At the DFT-r2SCAN level, an O atom (bonded to 1 Ga and 3 Zn; 3.02 Å from the defect) at interstitial H (charge +1; as a hydroxyl; nearest metals Zn at 2.6 Å, Ga at 2.8 Å, In at 2.8 Å, In at 2.8 Å and Ga at 2.9 Å) in amorphous indium gallium zinc oxide with an atomic ratio of In:Ga:Zn = 2:1:3 (remark: not checked against measurements; a learned potential made the glass; includes a lasting rearrangement of the glass; without the cell's charged background, about 0.2 eV higher per unit of positive charge; with the core hole its sign may differ) shows an initial-state O 1s binding energy relative to the average for oxygen in the defect-free film of 0.33 eV and an O 1s binding energy shift in the initial-state approximation, relative to the same atom without the defect of 0.15 eV.

According to RPBE//r²SCAN+rVV10, the reaction Zr(OCH3)3* + F* → Zr vacancy + ZrF(OCH3)3(g) at a top Zr atom (originally bonded to 6 F) on amorphous ZrF4 (1.39 nm² cell) (remark: not checked against measurements; a state may be metastable; one site of one small amorphous model) has an etch product desorption energy of 1.45 eV.

At the PBE0-D3(BJ)/SMD//B3LYP-D4 level, the H3PO4-assisted Si-O hydrolysis step in aqueous etching of SiO2 (modeled by the SiF3-OSiF3 cluster) (associative pathway, 3 additional explicit waters, etchant concentration 1 mol/L) (remark: this method missed its lab check; in ωB97M-V/SMD it lies below a neighboring minimum, so is no barrier from that side) shows a free energy of the second transition state (2 hydrogen transfers) with respect to the isolated reactants at 25 °C of -4.1 kJ/mol.

According to DFT-PBEsol, ZB AlN containing 16.7% magnesium and 16.7% tin (cation basis) (cell and ions relaxed to zero stress, single Al32Mg8Sn8N48 SQS cell) (remark: not checked against measurements) has an a-axis lattice parameter of 4.518 angstrom.

According to harmonic transition-state theory on optB88-vdW//rev-vdW-DF2, the reaction CpH* → cyclo[CCH2CHCHCH]* + H* on Hf/N-terminated HfN(100) (remark: the same calculation in rev-vdW-DF2 missed its lab check on barriers) has a base-10 logarithm of the forward reaction rate constant in s⁻¹ at 200 °C of -2.7, a base-10 logarithm of the forward reaction rate constant in s⁻¹ at 300 °C of 0.3, a base-10 logarithm of the forward reaction rate constant in s⁻¹ at 400 °C of 2.4, a base-10 logarithm of the per-site reverse rate constant in s⁻¹ at 300 °C and unit coverages of 4.4 and a log10 of the reaction probability per incident gas molecule at 300 °C of -0.8.

According to LC-ωPBE-D3(BJ)/SMD//B3LYP-D4, the aluminum silicate model compound SiF3-OAl(OH)2(H2O) undergoing Si–O cleavage by HF in aqueous medium (associative pathway, 3 additional explicit waters, etchant concentration 1 mol/L) (remark: this method missed its lab check; the metal has fewer neighbors than in many solids, so may react far more easily than its film; the metal may hold too few waters; forms with a further bridge, which can be much lower, were left out) has a Gibbs free energy of activation ΔG‡ at 25 °C for the greatest climb from the reactants or any previously reached minimum of 43.8 kJ/mol and a log₁₀(k_TST/s⁻¹) per bond (25 °C, [etchant] = 1 M) of 5.1.

At the LAK on r²SCAN geometries level, an O atom (bonded to 2 In and 1 Zn; 3.81 Å from the defect) at interstitial H (charge -1; as a hydroxyl; nearest metals Ga at 2.5 Å, Zn at 2.5 Å, Zn at 2.6 Å, Ga at 2.7 Å and In at 2.9 Å) in amorphous indium gallium zinc oxide with an atomic ratio of In:Ga:Zn = 1:3:2 (remark: such values missed their lab check; a learned potential made the glass; metals trap two of the electrons, and in HSE06 such forms are almost never as stable as charge +1; includes a lasting rearrangement of the glass) shows a nuclear quadrupole coupling constant C_Q of ¹⁷O of -3.59 MHz.

According to ωB97M-V//r²SCAN+rVV10, the ligand transfer F* + TiCl4 → Cl* + TiFCl3, which hands Cl to a top Sc atom (originally bonded to 6 F) on sixfold-coordinated site on ScF3(100) (1.62 nm² surface cell) (remark: not checked against measurements) has an E_ads before reaction (negative = bound) of -1.78 eV, a reaction energy from the separated reactants to the separated products of -0.25 eV, an energy of reaction from the isolated reactants to the adsorbed products, without desorption of -1.01 eV and an E_des(product) of 0.75 eV.

According to LAK on r²SCAN geometries, Ge-substituted GaSb (F-43m, 3.12% Ge occupancy on the Ga site, 5.5×10²⁰ cm⁻³) (neutral dopant repeated periodically, cell clamped at the dopant-free r2SCAN+rVV10 lattice, SO coupling ignored) (remark: not checked against measurements) has a L-valley energy relative to the conduction band minimum in the undoped host of 0.126 eV, a doping-induced change in the conduction valley offset E_L − E_c of 0.019 eV, a height of the valley at 0.81 of the Γ-to-X distance above the bottom of the conduction band in the pure host of 0.455 eV and a shift in CB valley position relative to E_C after doping, at 0.81 of the distance from the zone center to X of 0.052 eV.

At the rev-vdW-DF2 level, C on Te's site beside a vacancy of Te in the same plane in free-standing monolayer 2H-MoTe2 (remark: such values missed their lab check) shows an ε(2-/-) − E_v of 1.39 eV, an E_c − ε(2-/-) of -0.28 eV and a vacuum-referenced (-1/-2) charge transition level of -3.69 eV.

At the HSE06 on r²SCAN geometries level, As vacancy at the Ga-type core of the Frank partial of vacancy character in gallium arsenide in F-43m, #216 (b = 1/3⟨111⟩, line direction ⟨110⟩, stacking fault on (111), lowest-energy core structure found, one defect per 16.0 Å of dislocation line) (remark: the same calculation in r2SCAN missed its lab check in Si; includes the potential of a charged line, which depends on the cell; may include the metastable core's own relaxation) shows a defect–dislocation binding energy at E_F = E_V + 0.1 eV, positive for attraction of 1.08 eV and a defect–dislocation binding energy at E_F = E_V + 1.22 eV, positive for attraction of 2.06 eV.

According to optB88-vdW on rev-vdW-DF2 geometries, an ordered monolayer of the phosphonic acid C11H26NO3P (R-PO(OH)2 → RPO3H* + H*, R = 11-aminoundecyl, H* on a surface anion) on bare α-Al2O3(0001) slab (3.41 × 10¹⁴ molecules/cm², 2 per cell) (remark: this kind of calculation missed its lab check; such changes were mostly too negative; protons moved, so the layer isn't quite the equation's product; includes a rearrangement of the surface) has a ΔWF upon coating (vacuum-level offset, band bending not included) of -0.51 eV.

According to HISS, interstitial H near the interface of Al2O3 on cation-terminated In0.5Ga0.5As(001) (0.4 Å into the amorphous Al2O3 from interface 1, the upper cation-terminated (001) face of In0.5Ga0.5As against Al2O3, bonded to 1 O at charge +1, bonded to 1 In at charge -1, Fermi level at the VBM of In0.5Ga0.5As, against H2 molecules) (remark: one site in one model; not checked against measurements) has a formation energy, charge state +1 of -0.95 eV.

According to r²SCAN+rVV10, a polar Pca2_1 Hf0.5Zr0.5O2(001) slab between the O faces of two RuO2(100) electrodes shorted together (8 cation planes thick, ordered alloy, rutile RuO2 strained to fit the film, abrupt single-domain model, polarization counted from cubic fluorite, with 1/2 O removed and 1/2 F added for each outermost cation at its top interface, polarized away from the top interface, planes counted from the interface that the polarization points away from) (remark: not checked against measurements) has a layer-projected DOS at the Fermi energy, cation layer 7 of 0.0026 per eV per cation and a layer-projected DOS at the Fermi energy, cation layer 8 of 0.050 per eV per cation.

At the r²SCAN+rVV10 level, the band of the umbrella of CH3 bonded to N (mixed with the antisymmetric deformation of CH3 bonded to Si; 4 modes per cell) at the reacting site after the step SiMe2(NMe2)2 → SiMe2(NMe2)* + NMe2* on bare m-HfO2(-111) (cell area 1.3 nm²) (remark: such values missed their lab check in r2SCAN+rVV10; the product may have lower forms) shows an intensity-weighted harmonic frequency ΣI_iω_i/ΣI_i of 1432 cm-1 and a vibrational wavenumber in the harmonic approximation with hydrogen exchanged for deuterium of 1071 cm-1.

At the binary-encounter-Bethe (BEB) theory on G0W0 levels//ωB97X-D3(BJ) level, gaseous InCl(PH3) (name: chloro(phosphine)indium) (remark: not checked against measurements) shows a total electron ionization cross section at 10 eV of 0.225 Å², a total electron ionization cross section at 12 eV of 1.30 Å², a total electron ionization cross section at 15 eV of 3.42 Å², a total electron ionization cross section at 20 eV of 6.71 Å², a total electron ionization cross section at 30 eV of 10.7 Å² and a total electron ionization cross section at 50 eV of 13.4 Å².

According to B2GP-PLYP-D3(BJ)//ωB97X-D3(BJ), the reaction Cr(C2H4)(CO)5(g) + e⁻ → Cr(C2H4)(CO)4⁻(g) + CO⁺(g) + e⁻ (remark: not checked against measurements; spin-contaminated) has a reaction threshold energy from thermochemistry at 0 K of 14.45 eV.

According to DFT-r2SCAN, the recoil ejection of InBr from the surface of amorphous InGaZnO4 with 2 Br substituted for each O at 3.4 per nm², from the bare surface (InBr kicked as a whole normal to and out of the surface, 3 In-O and 2 In-Br bonds to the surface, In lying 1.86 Å below the top atom, 1.16 nm² lateral cell, 0 K) (remark: not checked against measurements; a learned potential made the glass) has a frozen-fragment dissociation energy for loss of neutral InBr of 6.59 eV.

At the HSE06 + one-dimensional multiphonon theory level, the point defect Al_Ti in anatase titanium dioxide (net spin moment: 2 μB for charge +1, 1 μB for charge 0) (remark: the same atoms are lower as another defect; from an extrapolated curve; other routes probably dominate; such values missed their lab check badly, and real capture can be far faster) shows an electron capture cross-section σ_n at 300 K via direct multiphonon emission, defect charge q = +1 before capture of 1.7e-21 cm², an electron capture cross-section σ_n at 150 K via direct multiphonon emission, defect charge q = +1 before capture of 3.5e-22 cm², an electron capture cross-section σ_n at 450 K via direct multiphonon emission, defect charge q = +1 before capture of 1.1e-20 cm², a C_n (300 K, direct multiphonon capture, defect charge q = +1 before capture) of 2.2e-14 cm³/s and an activation energy of the electron capture cross-section near 300 K, charge state +1 of 0.10 eV.

At the PW6B95-D3(BJ)//ωB97X-D3(BJ) level, the protonolysis reaction WHF5(g) + H2(g) → WH2F4(g) + HF(g) (remark: the same calculation in ωB97M-V missed its lab check on transition metals' reaction enthalpies) shows an enthalpy of reaction at 298 K of 78.9 kJ/mol.

At the level of a mean-field microkinetic model on optB88-vdW//rev-vdW-DF2 (worse than guessing on published processes), thermal ALD of Rh on Rh(211) from Rh(CH2CHCH2)(CO)2, then H2O (doses: 10 Pa for 2 s then 100 Pa for 10 s, with 5 s purges) (remark: this model missed its lab check; every site acts as a step edge in the model; the precursor already loosens a ligand as it lands; the model has no sink for the precursor's carbon, so any that stays limits growth; no growth of Rh, with solid C favoured; that may be false, as this functional puts deposition too far uphill) shows a net growth per cycle (GPC) of Rh at 100 °C of 0.099 atoms/nm².

At the r²SCAN ΔSCF on r²SCAN+rVV10 geometries level, a Cl atom (bonded to Cl) of intact adsorbed Cl2 on clean monoclinic ZrO2(-111) surface (adsorption density 0.75 nm⁻²) (remark: not checked against measurements; at best metastable, as a reacted form is lower; less sure, as electrons probably drifted into a level that the hole pulls down) shows a Cl 2p3/2 core-electron binding energy shift (ΔCEBE) relative to Cl bound to Cl in an isolated Cl2 molecule of -2.99 eV and a Cl 2p3/2 final-state shift with respect to Cl bound to Cl in gas-phase Cl2 of -2.75 eV.

According to transition-state theory with Eckart tunneling on PBE0-D3(BJ)//ωB97X-D3(BJ), the gas-phase protolysis Al(CH3CH(CH3)O)(CH3)2 + HI → Al(CH3CH(CH3)O)(CH3)I + CH4 (remark: the same calculation in ωB97M-V missed its lab check on rates) has a log10 k at 100 °C (high-pressure limit, k in cm³ molecule⁻¹ s⁻¹) of -14.5, a log10 k at 200 °C (high-pressure limit, k in cm³ molecule⁻¹ s⁻¹) of -14.4, a log10 k at 300 °C (high-pressure limit, k in cm³ molecule⁻¹ s⁻¹) of -14.3 and a log10 k at 400 °C (high-pressure limit, k in cm³ molecule⁻¹ s⁻¹) of -14.2.

According to optB86b-vdW on r²SCAN geometries, the point defect Cr_Al in nickel monoaluminide in Pm-3m, #221 (Δμ_i ≤ 0 and vacancy E_f ≥ 0 as the only bounds on the rich limits, no limits from other compounds) (remark: not checked against measurements) has a heat of solution of bulk chromium at the Ni-rich limit of 0.51 eV and a heat of solution of bulk chromium at the Al-rich limit of 1.58 eV.